CaCu5-type Cu5La by r2SCAN meta-GGA → net moment 0.0 μB per atom
tetragonal TlBH4 [P4/nmm, no. 129] by r2SCAN meta-GGA → density 5.11 g/cm³, energy above competing phases 4 meV/atom, cohesive energy 3.02 eV/atom
orthorhombic Pb2OClF [Cmme, no. 67] by r2SCAN meta-GGA → hole mass in the heaviest direction 3.039 mₑ, holes' distance to the next band at their edge 0.22 eV, mean mass of the heavier carrier 2.15 mₑ, ratio of the heavier carrier's mean mass to the lighter one's 5.52
tetragonal Bi2ZnRh4Mg [P4/mmm, no. 123] by r2SCAN meta-GGA → net moment 0.0 μB per atom